Pd-In-Sn compound PdIn6Sn2 in C2, (001)-oriented surface by r²SCAN+rVV10 -> E_vac − E_F 4.2 eV
hafnium copper silicide (Hf2CuSi4) in Cmcm, (150)-oriented surface by r²SCAN+rVV10 -> E_vac − E_F 4.7 eV